tetragonal Cu4 Ni4 Pd1 (I4/mmm) by r²SCAN -> plasma energy 4.08 eV, √⟨v_F²⟩ 3.22 ×10⁵ m/s, electrical resistivity times electron MFP 11.0 ×10⁻¹⁶ Ω m², minimum plasma energy ħω_p 4.02 eV, max. plasma freq. 4.19 eV, product of resistivity and electron mean free path along the most favourable axis 10.9 ×10⁻¹⁶ Ω m²